Simulation summary

pristine Rh(111), surface Rh atom (bonded to H and 9 Rh; 0.1 Å above the adsorbate-free surface's top heavy atom) beside intact adsorbed SiMe3(NHSiMe3), adsorbate coverage of 1.01 per nm² by PBEsol ΔSCF on r²SCAN+rVV10 geometries (remark: its lab check passed, but had no case like this; at best metastable, as a reacted form is lower) → Rh 3d5/2 XPS peak position on a Fermi-referenced binding-energy scale calibrated with one measured line 306.88 eV, E<sub>B</sub>(Rh 3d5/2) − E<sub>B</sub>(substrate Rh 3d5/2) -0.34 eV